First-principles data

Crystal & Case & Theory & Remark & Result \\
\hline
TiSi2 on AlGaN2(0001) & - & r2SCAN with HSE06 band edges & this method failed its lab check & n-type Schottky barrier height 1.54 eV; p-type Schottky barrier height 2.65 eV \\
Si(111)–Ta5Si3 interface, with Ga segregated at the interface & - & r2SCAN with HSE06 band edges & this method failed its lab check & n-type Schottky barrier height 0.45 eV; p-type Schottky barrier height 0.67 eV \\
P63/mmc NiSb(10-11) on P-3m1 SrZn2As2(0001) & - & r2SCAN+rVV10 with HSE06 band edges & this method failed a lab check: a barrier's change between two metals on one substrate & n-type Schottky barrier height 0.81 eV; p-type Schottky barrier height 0.28 eV \\
Rh(001)/orthorhombic perovskite-structured NaTaO3(120) stack & - & r2SCAN+rVV10 with HSE06 band edges & - & n-type Schottky barrier height 0.59 eV \\
Pm-3m ScPd3(110) on a P213 ZrOS(110) substrate & - & r2SCAN+rVV10 with HSE06 band edges & this method failed a lab check: a barrier's change between two metals on one substrate & n-type Schottky barrier height 0.99 eV; p-type Schottky barrier height 2.49 eV \\
InAlP2(110)–K interface & - & r2SCAN with HSE06 band edges & this method failed a lab check: a barrier's change between two contacts on one III–V crystal; this method failed a lab check: a barrier's change between two nitrides or other such compounds on Si or Ge & n-type Schottky barrier height 1.21 eV; p-type Schottky barrier height 1.02 eV \\
P63/m Nb3Te4(10-10) on a P-4m2 Si3Ge(110) [diamond structure (100)] substrate & - & r2SCAN+rVV10 with HSE06 band edges & this method failed a lab check: a barrier's change between two metals on one substrate & n-type Schottky barrier height 0.70 eV; p-type Schottky barrier height 0.13 eV \\
PtSn on Si(001) & - & r2SCAN with HSE06 band edges & this method failed its lab check & n-type Schottky barrier height 0.74 eV; p-type Schottky barrier height 0.38 eV \\
Ge(001)–Hf5Si3 interface & - & r2SCAN with HSE06 band edges & - & n-type Schottky barrier height 0.41 eV; p-type Schottky barrier height 0.24 eV \\
Pm-3m ZrRu(110) on a F-43m GaN(110) substrate & - & r2SCAN+rVV10 with HSE06 band edges & this method failed a lab check: a barrier's change between two metals on one substrate & n-type Schottky barrier height 0.08 eV; p-type Schottky barrier height 2.93 eV \\
interfacial O interstitial, PtSi(110) on Si0.5Ge0.5(111) & 1.25×10¹⁴ atoms/cm² & DFT (r2SCAN) & another sort of site lies lower; the Fermi level reaches a band edge; an idealized interface; this method failed its lab check & n-type Schottky barrier height 0.65 eV; Schottky barrier height to p-type material, φ_Bp -0.06 eV \\
P6/mmm TaB2(10-11) on an Imma NiFe2O4(100) [spinel (110)] substrate & - & r2SCAN+rVV10 with HSE06 band edges & this method failed a lab check: a barrier's change between two metals on one substrate & n-type Schottky barrier height 1.06 eV; p-type Schottky barrier height 1.45 eV \\
Sn(100)/monolayer MoTe2 junction & - & r2SCAN+rVV10 with HSE06 band edges & this method failed a lab check: a barrier's change between two contacts, against spectra & n-type Schottky barrier height 0.501 eV; p-type Schottky barrier height 0.875 eV \\
TaNi3 on 3C-SiC(110) & - & r2SCAN with HSE06 band edges & this method failed its lab check & n-type Schottky barrier height 0.69 eV; p-type Schottky barrier height 1.53 eV \\
AlGaN2(10-10)–TiB2 interface & - & r2SCAN with HSE06 band edges & this method failed its lab check & n-type Schottky barrier height 1.83 eV; p-type Schottky barrier height 2.35 eV \\
amorphous Al0.7Sc0.3O1.5 on monolayer MoTe2 & - & r2SCAN with hybrid band edges & a learned potential made the glass; this method failed its lab check & electron injection barrier 1.855 eV; hole injection barrier 3.55 eV \\
Rh(111)/HfO2(001) (tetragonal zirconia type) stack & - & r2SCAN+rVV10 with HSE06 band edges & - & n-type Schottky barrier height 2.42 eV \\
CuZn(110)/olivine-structured BeAl2O4(100) stack & - & r2SCAN+rVV10 with HSE06 band edges & - & n-type Schottky barrier height 4.39 eV \\
Cd2SeTe(001)–VRh3 interface & - & r2SCAN with HSE06 band edges & this method failed its lab check & n-type Schottky barrier height 0.25 eV; p-type Schottky barrier height 0.84 eV \\
Fm-3m PtSn2(111) on a R3m InSe(0001) substrate & - & r2SCAN+rVV10 with HSE06 band edges & this method failed a lab check: a barrier's change between two metals on one substrate & n-type Schottky barrier height -0.10 eV; p-type Schottky barrier height 1.22 eV \\
Fe(110)/monolayer PtSe2 junction & - & r2SCAN+rVV10 with HSE06 band edges & this method failed a lab check: a barrier's change between two contacts, against spectra & n-type Schottky barrier height 1.146 eV; p-type Schottky barrier height 0.595 eV \\
Pt3Sn(111) on Si2N2O(110) (sinoite structure) & - & r2SCAN+rVV10 with HSE06 band edges & - & n-type Schottky barrier height 4.62 eV \\
Si(001)–Li interface & - & r2SCAN with HSE06 band edges & - & n-type Schottky barrier height -0.01 eV; p-type Schottky barrier height 1.12 eV \\
Ge(001)/NiGe(001) heterointerface with Si atoms occupying Ge sites & 1.03×10¹⁴ atoms/cm² & hybrid DFT (HSE06) & the Fermi level reaches a band edge; an idealized interface; the same calculation in r2SCAN failed its lab check & n-type Schottky barrier height 0.72 eV; Schottky barrier height to p-type material, φ_Bp 0.02 eV \\